First-principles data

| Formula | Method | Energy relative to the starting structure [eV] |
|---|---|---|
| SiO2: α-quartz with 1 O and 1 P added, and 1 Si removed, in charge state +1, structure bba0a6 | PBEsol | -0.23 |
| Si: silicon with 1 B and 1 C added, in charge state +1, structure c79efa | r²SCAN | -2.45 |
| GaN: GaN with 4 H added, structure f9afae | PBEsol | -2.87 |
| Cu: the Cu(111) surface with 1 Cl, 2 Cu and 1 S added, structure 852e5e | PBEsol | -0.15 |